Simulation summary

α-cristobalite SiO2(101) surface with 4.9 single silanols/nm², etch step (*CH2)SiF3 + HF(g) + NH3(g) → *CH3 + NH3(g) + SiF4(g) (HF breaking the last Si-C back bond, with NH3 as the proton's relay), simulation cell of 1.63 nm²
functional: HSE06-D3(BJ)//r2SCAN+rVV10 with a CCSD(T) cluster correction
remark: not checked against measurements; a proton is already shared or passed in the adsorbed state
co-adsorption energy of both molecules before reaction (negative if bound): -1.40 eV

β-Si3N4(0001) with 6.0 NH2 and 6.0 NH per nm², etch step (*N)2(*NH)GeF + HF(g) + H2O(g) → (*N)2GeF2···*NH2 + H2O(g) (HF adding across the Ge-N back bond (to *NH), with H2O as the proton's relay; Ge in place of the reacting Si atom), 1.50 nm² cell
functional: r2SCAN+rVV10
remark: not checked against measurements; a proton is already shared or passed in the adsorbed state
co-adsorption energy of both molecules before reaction (negative if bound): -1.40 eV